When Al0.0625Ga0.9375As/In0.125Al0.875As on GaAs(001) is calculated with HSE06 with spin–orbit coupling, the conduction band offset Ec(In0.125Al0.875As) − Ec(Al0.0625Ga0.9375As) is 0.101 eV, the valence band offset Ev(Al0.0625Ga0.9375As) − Ev(In0.125Al0.875As) is 0.394 eV, the calculated energy gap of Al0.0625Ga0.9375As is 1.373 eV and the calculated energy gap of In0.125Al0.875As is 1.869 eV.
We ran r2SCAN on cobalt monosilicide on an indium phosphide (001) substrate and found that its interfacial energy γ is 1.40 J m⁻².
When the niobium(111)/zinc(0001) interface is calculated with r2SCAN+rVV10, the work of separation is 3.08 J m⁻², the shortest nearest-neighbour distance across the interface is 2.64 Å and the interfacial contact potential is -0.45 eV.
When InGaO3(0001) with a MgTe2O5(110) overlayer is calculated with r2SCAN+rVV10 with HSE06 band edges, the valence band offset Ev(MgTe2O5) − Ev(InGaO3) is 1.78 eV and the conduction band offset Ec(MgTe2O5) − Ec(InGaO3) is 1.75 eV.